Computed values

| Compound | Theory | Remark | Workfunction [eV] |
|---|---|---|---|
| Ta(110) with Co in a quarter of its top layer | r²SCAN+rVV10 | the slab's magnetism may be an artefact; the added element's arrangement is assumed | 4.55 |